First-principles data

gas-phase reaction Ti(OMe)3(OEt) → Ti(OMe)3 + OEt by a collision-limit estimate on CCSD(T)//PBE0-D3(BJ) (remark: not checked against measurements) → upper limit of log10 k∞ (k∞ in s⁻¹) at 200 °C -24.0, upper limit of log10 k∞ (k∞ in s⁻¹) at 300 °C -16.2, upper limit of log10 k∞ (k∞ in s⁻¹) at 400 °C -10.7
reaction Cu(cyclo[CCHCHCHCH])(P(CH3)3)* → Cu(P(CH3)3)* + cyclo[CCHCHCHCH]* on Al-terminated θ-CuAl2(001) by RPBE//rev-vdW-DF2 (remark: this method puts whole depositions too far uphill) → reaction energy with each species adsorbed separately -0.88 eV
hydroxylated bixbyite Y2O3(111) surface with 3.1 bridging OH groups per nm², C atom (in C2F3O2; bonded to 3 F and C) of the adsorbed product of the step OH* + CF3COOH → O2CCF3* + H2O, coverage 0.52 per nm² by PBEsol ΔSCF on r2SCAN+rVV10 geometries (remark: not checked against measurements; the product may have lower forms; less sure, as electrons probably drifted into a level that the hole pulls down) → chemical shift ΔE_b of the carbon 1s binding energy relative to carbon bonded to 3 fluorine atoms and to carbon in CF3COOH vapour -2.07 eV
reaction AlH3(N(CH3)3)* → AlH3* + N(CH3)3* on Al/Co-terminated CoAl(110) precovered with 6.6 Cl per nm², 0.91 nm² cell by harmonic transition-state theory on rev-vdW-DF2 (remark: this method missed its lab check on clean surfaces' barriers; the layer rearranges into a higher form than its reference, and a lower one may exist; no saddle was found on the path; may be too fast, as any rise to the separated fragments isn't counted) → log10(k_f/s⁻¹) at 200 °C 6.2, log10(k_f/s⁻¹) at 300 °C 8.0, log10(k_f/s⁻¹) at 400 °C 9.2
the reaction CH3OH* → CH2OH* + H* on Ru(0001) precovered with 11.8 O per nm², 1.02 nm² cell by rev-vdW-DF2 (remark: the barrier may be too high, as the path starts above the reactants' lowest state) → carbon-hydrogen distance in the activated complex (bond being broken) 1.74 Å, imaginary frequency of the transition state (magnitude, rigid slab) 738 cm⁻¹, q_Bader(ads) at the TS 0.11 e, ZPE correction to E_a,fwd -0.17 eV
amorphous In-Ga-O with In:Ga = 1:2, Ga atom (bonded to 5 O and 1 H; to 5 O without the defect; 1.87 Å from the defect) at interstitial H (charge -1; as H on metal; nearest metals Ga at 1.7 Å, Ga at 1.9 Å, In at 3.3 Å, Ga at 3.4 Å and Ga at 3.4 Å) by r2SCAN meta-GGA (remark: such values missed their lab check; a learned potential made the glass; usually not the lowest form at this charge) → NQCC C_Q for Ga-71 -11.4 MHz, quadrupolar asymmetry parameter η_Q 0.09
gaseous V(O)H, name: hydridooxovanadium by binary-encounter-Bethe (BEB) theory on G0W0 levels//ωB97X-D3(BJ) (remark: not checked against measurements) → total electron ionization (EI) cross-section maximum 6.41 Å², peak position of the electron-impact ionization cross section 83 eV
an extra Rh atom in amorphous La2Si2O7, Fermi level at mid-gap by HSE06 on r2SCAN geometries (remark: not checked against measurements; a learned potential made the glass) → ground-state charge state 1 e
wurtzite-type AlN containing Hf at 6.25% of cation sites and charge-balancing cation vacancies at 2.08% of cation sites, (0001) film at +2% biaxial strain, one quasi-random Al44Hf3N48 cell, uniform polarization reversal through the layered hexagonal structure by r2SCAN+rVV10 (remark: not checked against measurements) → ΔE_sw (switching barrier) 222.8 meV per formula unit, total energy change on polarization reversal with the dopant configuration frozen 1.6 meV per formula unit, P_s = ΔP/2 along the c axis 118.4 μC/cm2
Nb-site Li in amorphous NbN, mean over sites by PBEsol on r2SCAN geometries (remark: not checked against measurements; a learned potential made the glass; only 2 sites gave a value; sites were chosen for an easy hop of the host's atom) → impurity–vacancy binding energy with a neighboring V_Nb (positive values mean attraction) -0.02 eV
the aqueous cleavage of the Si-Si bond of Si(OSiH3)(SiH3)2-SiH3 (a cluster model of silicon under its native oxide) by HF2⁻, 3 further explicit waters, etchant at 1 mol/L, associative path by ωB97M-V/SMD//B3LYP-D4 (remark: this method missed its lab check) → electronic energy ΔE of the product complex referenced to the free reactants -154.4 kJ mol⁻¹
a 2-atom Mn cluster on Si(111), with one CH3 on each top Si atom, lowest form found, unreacted with the surface by rev-vdW-DF2 (remark: the same calculation in r2SCAN+rVV10 missed its lab check; may include a change of the surface itself; an atom lies within the surface; rests on an intact structure that is metastable against reacting with the surface) → mean adsorption energy per atom relative to free atoms (positive = exothermic) 1.55 eV
hydroxylated monoclinic ZrO2(-111), with 4.5 bridging OH per nm², reaction O-Ti(OiPr)3* + H2O → O-Ti(OH)(OiPr)2* + iPrOH (co-reactant's ligand exchange; following O-H* + Ti(OiPr)4 → O-Ti(OiPr)3* + iPrOH; the grafted Ti is bonded to two O of the surface), 1.33 nm² cell by r2SCAN+rVV10 → length of the newly formed Ti–O bond in the product 1.83 Å
organosilica glass (SiCOH) with equimolar CH3 and Si (model composition Si22C22O33H66), one NO molecule, at one cell's lowest site, centred 2.36 Å from the nearest atom of the undisturbed glass, closest contact O to H 2.67 Å, at rest by r2SCAN+rVV10 (remark: the glass is a bond-switching model; the search can miss sites where the gas takes an electron or reacts) → q_Bader(molecule) -0.02 e, spin population on the molecule normalised to that of the free molecule 0.99, bond length of the molecule 1.167 Å, Δr_max of the host atoms 0.33 Å, deformation energy of the glass 0.02 eV
bare RuAl(110), ordered monolayer of the phosphonic acid C12H27O3P (R-PO(OH)2 → RPO3H* + ½ H2, R = dodecyl), 3.99 molecules per nm², 1 per cell by rev-vdW-DF2 (remark: this kind of calculation missed its lab check; r2SCAN+rVV10's magnetism here may be an artefact; such changes were mostly too negative) → coating-induced work function change -1.78 eV
O vacancy with added 2 H near the interface of SiO2 on the polar faces of 4H-SiC, 0.7 Å into the amorphous SiO2 from interface 2, the C face, (000-1), of 4H-SiC against SiO2 by r2SCAN meta-GGA (remark: one site in one model; shallow levels aren't counted) → charge state stable throughout the bandgap of 4H-SiC 0.00 e